First-principles data

compound, space group, system, theory, result
AlCd2CuHgTe5, No. 1, -, r2SCAN+rVV10, total magnetic moment per atom 0.00 Bohr magnetons per atom
Th3As2Se, Immm, spin-orbit: if heavy, "the Boltzmann equation for a metal (r2SCAN, scaled by Ziman's formula, with PBEsol's spin-orbit correction)", "phonon-limited resistivity at 77 K from the Ziman formula (r2SCAN, including any spin-orbit correction) 4.01 micro-ohm cm"